Simulation summary

tetragonal NbP (I41md) was studied in r²SCAN, where its lowest optical phonon at the zone centre (negative if imaginary) equals 184.5 cm⁻¹.
cubic RuGe (Pm-3m) was studied in PBE, where its longitudinal speed of sound in a polycrystal equals 5.461 km/s, its transverse speed of sound in a polycrystal equals 2.638 km/s and its elastic Debye temperature equals 366.5 K.